First-principles data

At the r2SCAN+rVV10 level, Na4La3CeSe8 in R-3m shows a Se 4p PDOS per atom integrated over occupied states of 4.8 and an occupied Se 4p band center relative to the valence band maximum of -2.66 eV.